PBE run on orthorhombic CdZnH₂F₂ (Cmmm) finished: mean electron mass = 0.34 electron masses
rev-vdW-DF2 run on Ge2SeTe (Pmn21), +1.12% shear strain between [001] and [010] (remark: doubtful: the gap is so narrow that the bands may be inverted) finished: mean electron mass = 0.29 electron masses
LAK run on Hf2SnSiO8 (I-4m2), -1.5% biaxial strain in the (001) plane finished: mean electron mass = 0.58 electron masses
r2SCAN run on monoclinic CdAl₄O₇ (C2/c) finished: mean electron mass = 0.42 electron masses
PBEsol run on rhombohedral GeSb₂Se₄ (R3m) (remark: doubtful: the gap is so narrow that the bands may be inverted) finished: mean electron mass = 0.15 electron masses
r2SCAN run on Sr3ZrTi2O9 (Cmmm), -2.25% biaxial strain in the (001) plane, other dimensions held finished: mean electron mass = 0.65 electron masses
LDA run on orthorhombic AuScHf₂O₆ (Pmm2) finished: mean electron mass = 0.42 electron masses
PBEsol run on monoclinic LuAlSi₂O₇ (C2/c), lattice parameters set to LuScSi₂O₇ values finished: mean electron mass = 0.41 electron masses
PBEsol run on BaSrZn2O2S2 (Amm2), -2.25% biaxial strain in the (001) plane, other dimensions held finished: mean electron mass = 0.42 electron masses
r2SCAN run on trigonal ordered Sn₀.₂Si₀.₈C (P3m1) finished: mean electron mass = 0.33 electron masses
r2SCAN+D3(BJ) run on TlGaS2 (P3m1) finished: mean electron mass = 0.14 electron masses
r2SCAN run on monoclinic ordered Al₀.₇₅In₀.₂₅N (Cm) finished: mean electron mass = 0.26 electron masses
r2SCAN run on Ga2O3 (Ia-3) finished: mean electron mass = 0.25 electron masses [experimental value: Ga2O3 (β, C2/m): electron mass = 0.28 m_e (single crystal, approximate)]
AM05 run on Ge3ZrSn2O9 (P-3m1) finished: mean electron mass = 0.47 electron masses
r2SCAN run on trigonal Zn₃SeTe₂ (P3m1) finished: mean electron mass = 0.13 electron masses
r2SCAN run on Ta3VN4O4 (Cm) (remark: doubtful) finished: mean electron mass = 1.90 electron masses